ordered Mg0.5Zn0.5O(110) surface (P4/mmm), t_film = 8.5 Å by DFT-PBEsol -> electron affinity 3.3 eV
BiTeI (P63mc), sheet, 4 layers by PBEsol+D3 (remark: doubtful) -> electron affinity 3.8 eV
BiSb3Se2Te4 (Pm), sheet, layer number N = 1 by HSE06@PBE (remark: doubtful) -> electron affinity 3.9 eV
β-NaS (P63/mmc), (11-20) surface, 11.3 Å film by DFT (LDA) -> electron affinity 3.0 eV